## SrCa3 (Pm-3m, cubic)
DFT (PBE) results
theoretical energy band gap: 0.0 eV

## (100)-oriented Ga3AsSb2 surface (I-4m2, tetragonal), 4.2 Å thick layer
DFT (PBEsol) results
surface energy γ: 0.5 J m-2